GGA-PBEsol gives a 3-atom Co cluster on bare θ-TaN(0001), ending in Ta (lowest flat-lying form) (remark: its magnetic state differs between methods) a shortest Co-Co distance in the cluster of 2.79 Å, a shortest bond length to surface Ta of 2.38 Å, a total Bader charge of the cluster of -1.69 e, a cluster net spin magnetic moment from Hirshfeld analysis of 0.1 Bohr magnetons and a metal–support adhesion energy of the whole cluster, with the free cluster held in its adsorbed shape (positive if bound) of 13.71 eV. GGA-PBEsol gives a 4-atom Co cluster on bare TiN(111), ending in Ti (lowest flat-lying form) (remark: the slab's magnetism may be an artefact) a shortest Co-Co distance in the cluster of 2.35 Å, a shortest bond length to surface Ti of 2.31 Å, a total Bader charge of the cluster of -2.58 e, a cluster net spin magnetic moment from Hirshfeld analysis of 4.2 Bohr magnetons and a metal–support adhesion energy of the whole cluster, with the free cluster held in its adsorbed shape (positive if bound) of 12.80 eV. GGA-PBEsol predicts that a supported Co_2 cluster on bare RuO₂(110) (lowest heaped or upright form) (remark: the slab's magnetism may be an artefact) has a shortest Co-Co distance in the cluster of 2.05 Å, a shortest bond length to surface O of 1.81 Å, a total Bader charge of the cluster of 0.77 e, a cluster net spin magnetic moment from Hirshfeld analysis of 4.1 Bohr magnetons and a metal–support adhesion energy of the whole cluster, with the free cluster held in its adsorbed shape (positive if bound) of 3.49 eV.